formula; symmetry; functional; volume [Å³/atom]
SrMgSn2O6; R3; r2SCAN; 12.7
CsSn2I5; Cmmm; r²SCAN+rVV10; 44.5